Calculated properties

According to MS2, Si2GeC in Ama2 (remark: doubtful: it includes the strain energy of another functional's geometry) has an energy of mixing from SiGe and SiC in the Ama2 structure of -163.8 meV/atom.